Simulation summary

Task: estimate the anisotropic Eliashberg theory in r²SCAN result for nickel copper silicide (NiCuSi4) (P4/mmm) (spin-orbit: if heavy).
Answer: anisotropic Eliashberg Tc with the r2SCAN functional (incl. SOC correction, if any) 2.4 K

Q: What does anisotropic Eliashberg theory in r²SCAN give for the Ca-Rh-In compound Ca2Rh3In (R-3m) (spin-orbit: if heavy)?
A: The anisotropic Eliashberg Tc with the r2SCAN functional (incl. SOC correction, if any) is 1.1 K.

Q: What does anisotropic Eliashberg theory in r²SCAN give for molybdenum boride (Mo2B) (Cmcm) (spin-orbit: if heavy)?
A: The anisotropic Eliashberg Tc with the r2SCAN functional (incl. SOC correction, if any) is 0.5 K.

Task: estimate the anisotropic Eliashberg theory in r²SCAN result for Ag (Fm-3m).
Answer: anisotropic Eliashberg Tc with the r2SCAN functional (incl. SOC correction, if any) 0.0 K

Q: What does anisotropic Eliashberg theory in r²SCAN give for molybdenum technetium silicide (MoTc2Si) (P4/mmm) (spin-orbit: if heavy)?
A: The anisotropic Eliashberg Tc with the r2SCAN functional (incl. SOC correction, if any) is 7.9 K.

Q: What does anisotropic Eliashberg theory in r²SCAN give for ScMo2B4P (P-6m2) (spin-orbit: if heavy)?
A: The anisotropic Eliashberg Tc with the r2SCAN functional (incl. SOC correction, if any) is 8.4 K.

Task: estimate the anisotropic Eliashberg theory in r²SCAN result for the Zr-Tc compound Zr8Tc (C2/m).
Answer: anisotropic Eliashberg Tc with the r2SCAN functional (incl. SOC correction, if any) 5.9 K

Task: estimate the anisotropic Eliashberg theory in r²SCAN result for magnesium cobalt boride (MgCoB4) (Cmmm) (spin-orbit: if heavy).
Answer: anisotropic Eliashberg Tc with the r2SCAN functional (incl. SOC correction, if any) 0.0 K

Task: estimate the anisotropic Eliashberg theory in r²SCAN result for the Ga-Al compound GaAl3 (R-3m) (spin-orbit: if heavy).
Answer: anisotropic Eliashberg Tc with the r2SCAN functional (incl. SOC correction, if any) 2.1 K

Q: What does anisotropic Eliashberg theory in r²SCAN give for AlB2-type CaB2 (spin-orbit: if heavy)?
A: The anisotropic Eliashberg Tc with the r2SCAN functional (incl. SOC correction, if any) is 68.8 K.

Q: What does anisotropic Eliashberg theory in r²SCAN give for magnesium aluminum silicide (MgAl2Si2) (P-3m1) (spin-orbit: if heavy)?
A: The anisotropic Eliashberg Tc with the r2SCAN functional (incl. SOC correction, if any) is 0.0 K.

Q: What does anisotropic Eliashberg theory in r²SCAN give for titanium vanadium oxide (TiV3O) (P4/mmm) (spin-orbit: if heavy)?
A: The anisotropic Eliashberg Tc with the r2SCAN functional (incl. SOC correction, if any) is 4.7 K.

Q: What does Eliashberg theory (on r²SCAN's linear response, with PBEsol's spin-orbit correction) give for the Nb-Au-In compound Nb9AuIn (I4mm) (spin-orbit: if heavy)?
A: The anisotropic Eliashberg Tc with the r2SCAN functional (incl. SOC correction, if any) is 7.2 K, the total EPC strength is 1.32, the α²F-weighted log-average phonon energy from r2SCAN, including any correction for SOC is 6.1 meV, the Sommerfeld coefficient γ (r2SCAN, SOC-corrected where applicable) is 55.05 mJ/(mol K²), the clean-limit λL (r2SCAN, SOC-corrected where applicable) is 78 nm and the ξ0 (clean limit) is 25 nm.

Task: estimate the anisotropic Eliashberg theory in r²SCAN result for ZrN (P63/mmc).
Answer: anisotropic Eliashberg Tc with the r2SCAN functional (incl. SOC correction, if any) 0.0 K

Task: estimate the anisotropic Eliashberg theory in r²SCAN result for potassium lithium carbide (KLiC12) (P6/mmm) (spin-orbit: if heavy).
Answer: anisotropic Eliashberg Tc with the r2SCAN functional (incl. SOC correction, if any) 6.4 K

Task: estimate the anisotropic Eliashberg theory in r²SCAN result for the Cu-Ag-Be compound Cu3AgBe2 (Imm2) (spin-orbit: if heavy).
Answer: anisotropic Eliashberg Tc with the r2SCAN functional (incl. SOC correction, if any) 0.2 K

Q: What does anisotropic Eliashberg theory in r²SCAN give for lithium copper silicide (LiCu2Si) (Fm-3m) (spin-orbit: if heavy)?
A: The anisotropic Eliashberg Tc with the r2SCAN functional (incl. SOC correction, if any) is 0.0 K.

Q: What does anisotropic Eliashberg theory in r²SCAN give for NaNb2CO2 (P6_3/mmc) (spin-orbit: if heavy)?
A: The anisotropic Eliashberg Tc with the r2SCAN functional (incl. SOC correction, if any) is 7.2 K.

Task: estimate the anisotropic Eliashberg theory in r²SCAN result for niobium molybdenum silicide (NbMoSi) (Fmmm) (spin-orbit: if heavy).
Answer: anisotropic Eliashberg Tc with the r2SCAN functional (incl. SOC correction, if any) 7.3 K

Q: What does anisotropic Eliashberg theory in r²SCAN give for the Ni-Cu compound NiCu7 (Fm-3m)?
A: The anisotropic Eliashberg Tc with the r2SCAN functional (incl. SOC correction, if any) is 0.0 K.

Q: What does anisotropic Eliashberg theory in r²SCAN give for zirconium titanium oxide (ZrTi2O) (Cmmm) (spin-orbit: if heavy)?
A: The anisotropic Eliashberg Tc with the r2SCAN functional (incl. SOC correction, if any) is 0.2 K.

Q: What does anisotropic Eliashberg theory in r²SCAN give for YB2C2 (Pbam) (spin-orbit: if heavy)?
A: The anisotropic Eliashberg Tc with the r2SCAN functional (incl. SOC correction, if any) is 0.2 K.

Task: estimate the anisotropic Eliashberg theory in r²SCAN result for NaTl-type LiZn (Fd-3m) (spin-orbit: if heavy).
Answer: anisotropic Eliashberg Tc with the r2SCAN functional (incl. SOC correction, if any) 0.6 K

Task: estimate the anisotropic Eliashberg theory in r²SCAN result for Ba3SrSi8 (P-3m1) (spin-orbit: if heavy).
Answer: anisotropic Eliashberg Tc with the r2SCAN functional (incl. SOC correction, if any) 0.0 K